DFT results

Rb2UO4 (space group I4/mmm, tetragonal), (100) face, slab thickness = 6.5 Å; HSE; calculated VBM–CBM gap: 2.0 eV
RhPd3As8 (space group R-3, rhombohedral), (0001) face, slab thickness = 10.4 Å; r²SCAN (remark: doubtful: the cells may differ in a second way, such as a distortion that only some of them made, so their differences needn't come from the stated change); vacuum work function: 4.9 eV
SrGd2O4 (space group Fd-3m, cubic), Gd_Sr (q = 0) center, vs. pure elements, 28 atoms/cell; r²SCAN; E_form: 0.8 eV
AgZn2Ga (space group P4/mmm, tetragonal), Co_Zn center, 1/16 substitution; r²SCAN; lattice parameter a: 3.408 Å; lattice parameter c: 5.365 Å; average of the 10 shortest interatomic distances from the doping site: 2.657 Å; relative change in volume per atom: -1.392 %